Simulation summary

- Mn3 Pd1 Pt4 (Cmmm): r2SCAN states at the Fermi level per eV per atom of its element (Mn 3d) 0.18, states at the Fermi level per eV per atom of its element (Pd 4d) 0.60, states at the Fermi level per eV per atom of its element (Pt 5d) 0.47
- Po2 Sc1 Tl1 (R-3m): r²SCAN+rVV10 mean Bader basin volume (Sc) 12.8 Å³, mean Bader basin volume (Tl) 32.0 Å³, mean Bader basin volume (Po) 44.1 Å³